gaseous SiH2(PMe3), name: dihydrido(trimethylphosphine)silicon
functional: G0W0@ωB97X-D3(BJ)//ωB97X-D3(BJ)
remark: not checked against measurements
IE of occupied level 11, numbered from the top with degenerate levels merged: 23.2 eV
IE of occupied level 12, numbered from the top with degenerate levels merged: 25.1 eV

gaseous BMe2Et, name: ethyldimethylborane
functional: G0W0@ωB97X-D3(BJ)//ωB97X-D3(BJ)
remark: not checked against measurements
IE of occupied level 11, numbered from the top with degenerate levels merged: 20.3 eV
IE of occupied level 12, numbered from the top with degenerate levels merged: 22.0 eV
IE of occupied level 13, numbered from the top with degenerate levels merged: 22.8 eV
IE of occupied level 14, numbered from the top with degenerate levels merged: 24.1 eV